Calculated properties

Within DFT-PBEsol, Ba$_{3}$Zr$_{2}$PbO$_{9}$ (#164) is found to have a formation energy of -2.89 eV/atom. Within BEEF-vdW, a neutral iron antisite on the platinum site in FePtPdNi$_{5}$ (#123) (32-atom simulation cell) is found to have a D(E) averaged from about 0.4 eV below to about 0.4 eV above E$_{F}$ of 1.070 states/eV per atom, a spin polarization ratio near the Fermi energy of -53.57 %, a total spin magnetic moment of the cell of 28.57 μB and a largest local spin magnetic moment μ$_{spin}$ of 3.024 μB.